[HSE06+D3] tetragonal F1 S2 Sb1 Sr1 (space group P4/nmm, No. 129): total magnetic moment per atom = 0.00 Bohr magnetons per atom
[r2SCAN+rVV10] Mg2Cd2Te3Se (space group C2): total magnetic moment per atom = 0.00 Bohr magnetons per atom
[DFT-r2SCAN] monoclinic Sr2ZnWO6: total magnetic moment per atom = 0.00 Bohr magnetons per atom
[DFT-r2SCAN] orthorhombic Ba1 Ca1 Pb1 (space group Pnma, No. 62): total magnetic moment per atom = 0.00 Bohr magnetons per atom
[DFT-r2SCAN] monoclinic In2 O9 Y4 (space group P21/c, No. 14): total magnetic moment per atom = 0.00 Bohr magnetons per atom
[rev-vdW-DF2] cubic F48 S7 W1 (space group Im-3m, No. 229): total magnetic moment per atom = 0.00 Bohr magnetons per atom
[DFT-r2SCAN] TiRhCu2 (space group I4/mmm): total magnetic moment per atom = 0.00 Bohr magnetons per atom
[r2SCANh] triclinic Ag7 Al8 K1 O16 (space group P1, No. 1): total magnetic moment per atom = 0.00 Bohr magnetons per atom
[HSEsol] brownmillerite Sr2In2O5 (space group Ima2, No. 46): total magnetic moment per atom = 0.00 Bohr magnetons per atom
[r2SCAN+rVV10] cubic B12 Mg1 (space group Fm-3m, No. 225): total magnetic moment per atom = 0.00 Bohr magnetons per atom
[DFT-r2SCAN] Y2Co2In (space group Immm) (remark: the magnetic order is undecided): total magnetic moment per atom = 0.40 Bohr magnetons per atom
[DFT-r2SCAN] monoclinic Ca1 Mg11 Pd1 (space group C2/m, No. 12): total magnetic moment per atom = 0.00 Bohr magnetons per atom